Calculated properties

With SCAN, we obtain for the Ti-Ta-Cu compound TiTaCu in P4/nmm, #129 (on the lattice of TiWCu) a density of states within about 0.2 eV of the Fermi energy of 0.839 states/eV per atom.
Calculations on TiTaCuC in R3m with DFT-r2SCAN yield a density of states within about 0.2 eV of the Fermi energy of 0.456 states/eV per atom, an average Fermi velocity of 2.633 10⁵ m/s, an orientationally averaged unscreened plasma frequency of 2.600 eV, a Drude plasma frequency for light polarized in the basal plane of 2.887 eV, a Drude plasma frequency for light polarized along c of 1.902 eV and an orientation-averaged ρλ product of 22.45 10⁻¹⁶ Ω m².
With DFT-HSE06, we obtain for the Ag-Ga-Al compound Ag₂GaAl₂ in P3̄m1, #164 a density of states within about 0.2 eV of the Fermi energy of 0.318 states/eV per atom.
Calculations on Si5Ge3Sn2 in R3m (at 2 GPa) with DFT-PBEsol yield a density of states within about 0.2 eV of the Fermi energy of 0.085 states/eV per atom.
Calculations on the titanium vanadium silicide TiVSi₂ in Immm, #71 with OFR2 yield a density of states within about 0.2 eV of the Fermi energy of 0.589 states/eV per atom and an average Fermi velocity of 4.352 10⁵ m/s.
With revTPSS, we obtain for the yttrium ruthenium rhodium boride YRu₂RhB₂ in Cmmm, #65 a density of states within about 0.2 eV of the Fermi energy of 0.534 states/eV per atom.
With rev-vdW-DF2, we obtain for tin monophosphide in R3̄m, #166 a density of states within about 0.2 eV of the Fermi energy of 0.091 states/eV per atom.
Calculations on the Cu-Al compound Cu₇Al in Fm3̄m, #225 with rMS-RPBEl yield a density of states within about 0.2 eV of the Fermi energy of 0.265 states/eV per atom.
With DFT-PBEsol, we obtain for BaAg2Si2 in I4/mmm (+2% biaxial strain in the (110) plane, other dimensions held) a density of states within about 0.2 eV of the Fermi energy of 0.365 states/eV per atom, an energy relative to the unstrained structure of 9.074 meV atom⁻¹ and an avg. in-plane stress (+ = tension) of 3.305 GPa.
With r2SCAN+SOC, we obtain for the rubidium zinc fluoride Rb₂ZnF₆ in Fm3̄m, #225 (on the lattice of Rb2HgF6) (remark: doubtful: a missing or small moment may come from starting with too little spin, or none) a density of states within about 0.2 eV of the Fermi energy of 1.107 states/eV per atom.
With DFT-HSE06, we obtain for the V-Cu compound VCu₂ in Immm, #71 a density of states within about 0.2 eV of the Fermi energy of 0.256 states/eV per atom, an average Fermi velocity of 4.613 10⁵ m/s, a Hill shear modulus of 48.85 GPa, a Hill Young's modulus E_H of 133.8 GPa, a ν_H of 0.369 and a longitudinal wave velocity of the polycrystalline aggregate of 5.380 km/s.
With rMS-RPBEl, we obtain for Mg2NiCu in P4/mmm a density of states within about 0.2 eV of the Fermi energy of 0.467 states/eV per atom and an average Fermi velocity of 6.206 10⁵ m/s.
Calculations on TiVGe₂Si₂ in F222, #22 with LDA (VWN) yield a density of states within about 0.2 eV of the Fermi energy of 0.364 states/eV per atom.
Calculations on the Ni-In compound NiIn₂ in Fm3̄m, #225 (+1% biaxial strain in the (001) plane) with WC yield a density of states within about 0.2 eV of the Fermi energy of 0.459 states/eV per atom, an average Fermi velocity of 9.342 10⁵ m/s, an energy relative to the unstrained structure of 2.022 meV atom⁻¹ and an avg. in-plane stress (+ = tension) of 1.627 GPa.
Calculations on the Sc-In compound Sc₇In in Fm3̄m, #225 with rSCAN yield a density of states within about 0.2 eV of the Fermi energy of 1.121 states/eV per atom.
With DFT-r2SCAN, we obtain for the tantalum vanadium tungsten carbide TaV₂W₃C₃ in P3m1, #156 a density of states within about 0.2 eV of the Fermi energy of 0.386 states/eV per atom.
Calculations on the Cu-Ag compound Cu₃Ag in I4/mmm, #139 with TM yield a density of states within about 0.2 eV of the Fermi energy of 0.290 states/eV per atom and an average Fermi velocity of 10.94 10⁵ m/s.
With DFT-r2SCAN, we obtain for the Sc-Hf-Ir-Cu compound ScHfIrCu in F4̄3m, #216 a density of states within about 0.2 eV of the Fermi energy of 0.625 states/eV per atom, an average Fermi velocity of 4.283 10⁵ m/s, an orientationally averaged unscreened plasma frequency of 4.408 eV and an orientation-averaged ρλ product of 11.61 10⁻¹⁶ Ω m².
With DFT-PBEsol, we obtain for the Ba-Rh-Ag compound BaRhAg₂ in R3m, #160 a density of states within about 0.2 eV of the Fermi energy of 0.469 states/eV per atom, an average Fermi velocity of 5.746 10⁵ m/s, a Hill shear modulus of 18.64 GPa, a Hill Young's modulus E_H of 49.94 GPa, an elastic stiffness c11 of 126.5 GPa and an elastic stiffness c12 of 44.65 GPa.
With DFT-PBEsol, we obtain for the Y-Al-Sn compound YAlSn in P6̄m2, #187 (on the lattice of LaAlSn) a density of states within about 0.2 eV of the Fermi energy of 0.330 states/eV per atom and an average Fermi velocity of 4.308 10⁵ m/s.
Calculations on the Hf-Ag compound HfAg in P2₁/m, #11 with DFT-HSE06 yield a density of states within about 0.2 eV of the Fermi energy of 0.774 states/eV per atom, an average Fermi velocity of 3.079 10⁵ m/s, a Hill shear modulus of 18.34 GPa, a Hill Young's modulus E_H of 52.14 GPa, a ν_H of 0.421 and a longitudinal wave velocity of the polycrystalline aggregate of 3.372 km/s.
With r2SCAN+D3(BJ), we obtain for AgCu₂SbTe₄ in I4̄2m, #121 (+1.5% biaxial strain in the (110) plane) a density of states within about 0.2 eV of the Fermi energy of 0.178 states/eV per atom, an energy relative to the unstrained structure of 3.494 meV atom⁻¹ and an avg. in-plane stress (+ = tension) of 1.280 GPa.
Calculations on MnWV4 in F-43m with TPSS yield a density of states within about 0.2 eV of the Fermi energy of 0.853 states/eV per atom, a DOS spin polarization near E_F of 63.96 % and a maximum local spin moment of 2.865 μB.
Calculations on the Sc-La-Pt-Al compound ScLaPt₂Al₂ in P3̄m1, #164 (at 8 GPa) with HISS yield a density of states within about 0.2 eV of the Fermi energy of 0.411 states/eV per atom.
Calculations on the Ag-Ga compound Ag₃Ga in Pm3̄m, #221 with OFR2 yield a density of states within about 0.2 eV of the Fermi energy of 0.318 states/eV per atom and an average Fermi velocity of 11.16 10⁵ m/s.
With MS0, we obtain for the hafnium silicide Hf₃Si₅ in P6̄2m, #189 a density of states within about 0.2 eV of the Fermi energy of 0.449 states/eV per atom.
Calculations on chromium monocarbide in Cmcm, #63 with PBEsol+SOC yield a density of states within about 0.2 eV of the Fermi energy of 0.577 states/eV per atom.
With optB88-vdW, we obtain for Ge₅Si₂C in Cmm2, #35 a density of states within about 0.2 eV of the Fermi energy of 0.082 states/eV per atom.
Calculations on Ir5Co3 in P4/mmm with DFT-PBEsol yield a density of states within about 0.2 eV of the Fermi energy of 1.185 states/eV per atom, a DOS spin polarization near E_F of -6.92 %, a Hill shear modulus of 199.9 GPa, a Hill Young's modulus E_H of 497.9 GPa, an elastic stiffness c11 of 631.3 GPa and an elastic stiffness c12 of 135.9 GPa.
Calculations on Ca2FeWO6 in Fm-3m with DFT-PBEsol yield a density of states within about 0.2 eV of the Fermi energy of 0.176 states/eV per atom, a DOS spin polarization near E_F of -99.01 % and a maximum local spin moment of 3.567 μB.
With DFT-PBEsol, we obtain for TiW₂CN₂ in Cm, #8 a density of states within about 0.2 eV of the Fermi energy of 0.116 states/eV per atom, a Hill shear modulus of 271.0 GPa, a Hill Young's modulus E_H of 654.2 GPa, an orientationally averaged unscreened plasma frequency of 1.669 eV, an orientation-averaged ρλ product of 70.84 10⁻¹⁶ Ω m² and a ν_H of 0.207.
With DFT-HSE06, we obtain for rutile iridium dioxide (-2% uniaxial strain along [110]) a density of states within about 0.2 eV of the Fermi energy of 0.375 states/eV per atom.